Computed values

Cu4Rh2TiAl5 (I4/mmm) | DFT (r2SCAN) (remark: doubtful: the cell and its end members may not have kept one structure) | ΔH_mix relative to Cu2RhAl3 (P4/mmm) and Cu2RhTi3 (P4/mmm) -55.41 meV/atom